First-principles data

Formula & Space group & Theory & Result \\
\hline
LiCu2P2 & I4/mmm & r2SCAN & first-neighbor distance r(P–P) 2.14 Å; minimum copper–phosphorus bond distance d_min 2.33 Å; minimum lithium–phosphorus bond distance d_min 2.93 Å \\
Y₂Ti₂O₇ & C2/m & r2SCAN & minimum titanium–oxygen bond distance d_min 1.82 Å; minimum yttrium–oxygen bond distance d_min 2.22 Å \\
Zn₂FeCr₃O₈ & R-3m & r2SCAN+U & minimum zinc–oxygen bond distance d_min 1.96 Å; minimum chromium–oxygen bond distance d_min 1.99 Å; minimum iron–oxygen bond distance d_min 2.02 Å \\
Sr₂CeO₄ & Pbam & r2SCAN & minimum cerium–oxygen bond distance d_min 2.19 Å; minimum strontium–oxygen bond distance d_min 2.50 Å \\
Tl₂CO₃ & C2/m & r2SCAN+rVV10 & minimum carbon–oxygen bond distance d_min 1.28 Å; minimum thallium–oxygen bond distance d_min 2.66 Å \\
Zr₂Fe₁₂P₇ & P-6 & r2SCAN & minimum iron–phosphorus bond distance d_min 2.16 Å; minimum zirconium–phosphorus bond distance d_min 2.77 Å \\
TaRuAs & F-43m & r2SCAN & minimum ruthenium–arsenic bond distance d_min 2.57 Å; minimum tantalum–ruthenium bond distance d_min 2.57 Å \\
fluorite-type SrCl₂ & - & r2SCAN+rVV10 & minimum strontium–chlorine bond distance d_min 3.01 Å \\
BiInSe2 & R3m & r2SCAN+rVV10 & minimum bismuth–selenium bond distance d_min 2.89 Å; minimum indium–selenium bond distance d_min 3.03 Å \\
PdSiS₃ & C2/m & r2SCAN+rVV10 & minimum silicon–sulfur bond distance d_min 2.13 Å; minimum palladium–sulfur bond distance d_min 2.33 Å \\
SnSe₂ & I-42d & r2SCAN+rVV10 & minimum tin–selenium bond distance d_min 2.55 Å \\
GeV₄S₈ & I-4m2 & r2SCAN & minimum germanium–sulfur bond distance d_min 2.27 Å; minimum vanadium–sulfur bond distance d_min 2.28 Å \\